DFT results

Within hybrid DFT (HSE06), an As atom (bonded to 2 Ga at 2.52 to 2.58 Å and 2 In at 2.59 to 2.63 Å; 2.0 Å into the In0.5Ga0.5As from the interface) in a stack of Al₂O₃/cation-terminated In₀.₅Ga₀.₅As(001) (remark: one small model of the interface; the alloy is an ordered stand-in) is found to have a q_As (IAO, ground state) of -0.21 e.